| Crystal | Space group | System | Theory | Result | expt. |
|---|---|---|---|---|---|
| 2H-SiC | P63mc | (10-10) surface, 16.1 Å film, hydrogen-capped | r²SCAN | calculated minimum direct band gap 3.324 eV | bulk SiC (cubic, F-43m): smallest direct gap 6.0 eV (300 K) |
| NaSi2N3 | Cmc21 | (110) surface, 9.5 Å film | GGA-PBEsol | ionisation energy 4.50 eV | - |